When ABW-type RbAlSiO$_4$ is calculated with r²SCAN, the highest phonon frequency ω$_{max}$ is 1170 cm^-1, the highest Γ-point LO phonon wavenumber is 1170 cm^-1, the arithmetic mean of the phonon frequencies is 451 cm^-1, the Debye temp. (from avg. phonon frequency) is 866 K, the maximum phonon gap width Δω$_{max}$ is 185 cm^-1 and the ZPVE is 83.9 meV atom⁻¹. We ran r2SCAN+rVV10 on YInSe$_2$ (R3m) and found that its highest phonon frequency ω$_{max}$ is 233 cm^-1, its highest Γ-point LO phonon wavenumber is 232 cm^-1, its arithmetic mean of the phonon frequencies is 109 cm^-1, its Debye temp. (from avg. phonon frequency) is 209 K, its maximum phonon gap width Δω$_{max}$ is 0 cm^-1 and its ZPVE is 20.3 meV atom⁻¹.